## cubic perovskite potassium trifluoronickelate, +2.4% [110] uniaxial strain
PBE+U results
remark: doubtful
hole effective mass (harmonic mean over directions): 6.240 m₀

## tetragonal Pb<sub>2</sub>RbCsBr<sub>6</sub> (space group P4/mmm)
PBE+D3(BJ) results
hole effective mass (harmonic mean over directions): 0.142 m₀

## tetragonal SnZnLi<sub>2</sub>Se<sub>4</sub> (space group I-4), biaxially strained by -1% in the (001) plane
PBEsol results
hole effective mass (harmonic mean over directions): 0.406 m₀

## GaAlN2 (space group P3m1), +0.5% biaxial strain in the (0001) plane
PBE results
hole effective mass (harmonic mean over directions): 0.798 m₀

## rhombohedral YRbF<sub>4</sub> (space group R-3m)
PBEsol results
remark: doubtful
hole effective mass (harmonic mean over directions): 4.978 m₀

## trigonal Zn<sub>2</sub>SSe (space group P3m1), biaxially strained by -2.4% in the (0001) plane
r2SCAN results
hole effective mass (harmonic mean over directions): 0.425 m₀
strain energy per atom: 12.19 meV atom⁻¹
average of the two in-plane principal stresses (tension taken as positive): -3.825 GPa

## Sr2CaF6 (space group Immm), at 5 GPa
r2SCAN results
remark: doubtful
hole effective mass (harmonic mean over directions): 2.431 m₀

## tetragonal CaCs<sub>2</sub>H<sub>2</sub>Cl<sub>2</sub> (space group P4/mmm)
LDA results
hole effective mass (harmonic mean over directions): 3.162 m₀

## rhombohedral lithium bismuthate (space group R-3)
SCAN results
hole effective mass (harmonic mean over directions): 3.457 m₀

## trigonal Sn<sub>3</sub>SSe<sub>5</sub> (space group P3m1)
rev-vdW-DF2 results
hole effective mass (harmonic mean over directions): 0.552 m₀

## rhombohedral AlBN<sub>2</sub> (space group R3m), biaxially strained by -1% in the (0001) plane
TPSS results
remark: doubtful
hole effective mass (harmonic mean over directions): 0.685 m₀

## GeSc4Te7 (space group P-3m1)
LDA results
remark: doubtful: the gap is so narrow that the bands may be inverted
hole effective mass (harmonic mean over directions): 0.360 m₀

## orthorhombic Ti<sub>2</sub>ScKO<sub>6</sub> (space group Amm2)
r2SCAN results
hole effective mass (harmonic mean over directions): 1.602 m₀

## MoWTe<sub>4</sub>, isolated sheet, biaxial in-plane strain ε = -0.8%
GLLB-SC results
hole effective mass (harmonic mean over directions): 0.515 m₀

## monoclinic PbSnCs<sub>2</sub>Cl<sub>3</sub>Br<sub>3</sub> (space group Pm)
LAK results
hole effective mass (harmonic mean over directions): 0.240 m₀

## cubic YCaBaPO<sub>6</sub> (space group F-43m)
PBEsol results
hole effective mass (harmonic mean over directions): 1.389 m₀

## CuInW2O8 (space group P2), +2% uniaxial strain along [001], other dimensions held
r2SCAN results
remark: doubtful
hole effective mass (harmonic mean over directions): 2.846 m₀

## trigonal Zn<sub>3</sub>MgO<sub>4</sub> (space group P3m1), -3.6% biaxial strain parallel to (0001), zero out-of-plane strain
PBEsol results
remark: doubtful: the differences between the cells may be largely numerical noise or rounding
hole effective mass (harmonic mean over directions): 0.762 m₀

## Li4Nb3Mn3Te2O16 (space group Cm), +2.4% uniaxial strain along [010], other dimensions held
PBE results
remark: not the ground state
hole effective mass (harmonic mean over directions): 7.902 m₀
largest local magnetic moment (spin contribution): 4.004 μ_B
strain energy per atom: 3.804 meV atom⁻¹
uniaxial stress (+ tensile, − compressive): 3.936 GPa

## FeAlN2O8 (space group C2)
revPBE results
hole effective mass (harmonic mean over directions): 3.186 m₀
largest local magnetic moment (spin contribution): 3.823 μ_B

## monoclinic WHfO<sub>5</sub> (space group Cm), biaxially strained by -0.5% in the (100) plane
PBEsol results
remark: doubtful
hole effective mass (harmonic mean over directions): 2.944 m₀

## trigonal AlGaBN<sub>3</sub> (space group P3m1)
mBJ results
remark: doubtful
hole effective mass (harmonic mean over directions): 0.729 m₀

## CsPbBrCl2 (space group P4/mmm), -2% biaxial strain in the (100) plane
LDA results
hole effective mass (harmonic mean over directions): 0.107 m₀
strain energy per atom: 7.433 meV atom⁻¹
average of the two in-plane principal stresses (tension taken as positive): -1.710 GPa

## InGa3S4 (space group P3m1), -1% biaxial strain in the (0001) plane
r2SCAN+D3(BJ) results
hole effective mass (harmonic mean over directions): 0.485 m₀
strain energy per atom: 2.292 meV atom⁻¹
average of the two in-plane principal stresses (tension taken as positive): -1.450 GPa